DFT results

Formula  Space group  Case  Method  Result
ScGaO3  #15  (001) facet, slab thickness = 5.3 Å  HISS  calculated minimum vertical band gap 5.634 eV
MnNi6In  #123  -  SevenNet-0 (machine-learned potential)  atomic volume 12.0 Å³ per atom
MgLaPd2Ga  I-4m2  Ca substituting for La, 1 in 5  GGA-PBEsol  substitution energy 0.35 eV
SrAgCu2Sb2  P-3m1  -  GGA-PBEsol  formation energy from the elements -0.31 eV per atom
AlInGa2O6  #144  -  MACE-MPA-0 (machine-learned potential)  aggregate shear-wave velocity VS 2.507 km s⁻¹; θD from the mean sound velocity 339.2 K
Au4Cu  I4/m  -  vdW-DF-cx  electronic DOS in a window of about ±0.2 eV centered on the Fermi energy 0.272 states/eV per atom
Co3Pt5  P4/mmm  (110) surface, 7.6 Å film  GGA-PBEsol  electronic DOS in a window of about ±0.2 eV centered on the Fermi energy 1.305 states/eV per atom; spin polarization near the Fermi level -49.62 %; maximum local spin moment 2.070 μB
MnFe2Ga3  Cmmm  Zn substituting for Fe, 1 in 12  r²SCAN  substitution energy 0.50 eV